DFT results

[r2SCAN] ScZnIn (P-62m), (10-10) surface, 13.1 Å film: surface energy σ = 1.2 J/m2
[r2SCAN] Al4 Ir2 Rh1 Ti1 (R3̄m), (112̄0) facet, d_slab = 8.5 Å (remark: not the ground state): surface energy σ = 1.7 J/m2
[r2SCAN] Cs2IrOCl5 (Cmcm), (001) surface, 12.9 Å film: net spin moment = 0.2 μB per atom
[PBEsol+DMFT] Co1 P1 Ta4 (P4/mcc), V_Co× defect, 24-atom supercell: max. long-lived d moment (PM state) = 0.114 Bohr magnetons, largest unscreened (instantaneous) d-shell local moment = 1.455 Bohr magnetons
[EV93] Mn3B2 (P4/mbm), (101) surface, 7.7 Å film (remark: doubtful): workfunction = 3.7 eV
[HSE06] Ge1 Mn1 Ni1 (Pnma), (001) facet, d_slab = 3.5 Å: net spin moment = 1.5 μB per atom
[HSE06] Hf1 N1 Zr2 (Cmc2₁), (100) facet, d_slab = 6.4 Å: workfunction = 3.1 eV
[r2SCAN] Lu1 O3 Y1 (R3̄), (0001) facet, d_slab = 5.0 Å: E_vac − E_VBM = 3.3 eV
[LDA] Ca5Bi3 (P63/mcm), As substituting for Bi, 1 in 12 (remark: doubtful: it includes the strain energy of another functional's geometry): substitutional energy = -0.3 eV
[r2SCAN] Hg1 Se4 Zn3 (P3m1), (112̄0) facet, d_slab = 10.1 Å: surface energy σ = 0.3 J/m2
[MACE-MPA-0 (machine-learned potential)] Cl6 Hg1 Rb1 Tl1 (P312): elastic tensor component C11 = 27.12 GPa, elastic tensor component C12 = 19.57 GPa, elastic tensor component C13 = 7.53 GPa, elastic tensor component C33 = 9.68 GPa, elastic tensor component C44 = 3.42 GPa
[BLYP] Co4 Ir1 Ni3 (P3m1), (112̄0) facet, d_slab = 6.3 Å: workfunction = 3.9 eV